Q: What does r2SCAN+rVV10 give for a cubic YB₆(110)/cubic KMgF₃(100) stack?
A: The shortest interatomic distance across the interface is 2.41 angstrom and the interface dipole potential is 0.990 eV.

Task: estimate the r2SCAN+rVV10 result for a tetragonal Pt₂Si(112)/cubic CdO(100) stack.
Answer: shortest interatomic distance across the interface 1.71 angstrom and interface dipole potential 1.44 eV

Task: estimate the r2SCAN+rVV10 result for a cubic PrH₂(111)/cubic BAs(111)B stack.
Answer: shortest interatomic distance across the interface 2.92 angstrom

Task: estimate the r2SCAN+rVV10 result for a cubic YZn(100)/cubic LiCl(100) stack.
Answer: shortest interatomic distance across the interface 2.81 angstrom and interface dipole potential 0.971 eV

Q: What does r2SCAN+rVV10 give for a tetragonal In(101)/cubic CsBr(110) stack?
A: The shortest interatomic distance across the interface is 3.17 angstrom and the interface dipole potential is 0.941 eV.

Q: What does r2SCAN+rVV10 give for an orthorhombic Nb₂B₃(010)/rhombohedral Ga₂O₃(011̄2) stack?
A: The shortest interatomic distance across the interface is 2.16 angstrom and the interface dipole potential is -0.264 eV.

Q: What does r2SCAN+rVV10 give for Pmmn Ag3Sn(100) on P63mc AlN(10-10)?
A: The shortest interatomic distance across the interface is 2.21 angstrom and the interface dipole potential is 0.320 eV.

Q: What does r2SCAN+rVV10 give for an orthorhombic Cu₃Al(100)/trigonal SiO₂(011̄1) stack?
A: The shortest interatomic distance across the interface is 1.82 angstrom and the interface dipole potential is 0.175 eV.